InCl3 on the hydroxylated (0001) face of alpha-phase Al2O3 bearing 15.3 bridging OH nm⁻², coverage 0.73 per nm², intact | rev-vdW-DF2//r2SCAN+rVV10 (remark: not checked against measurements; counts from the monomer, though the vapour can be largely dimers) | adsorption energy, defined as E(adsorbate/surface) − E(surface) − E(free adsorbate) -2.16 eV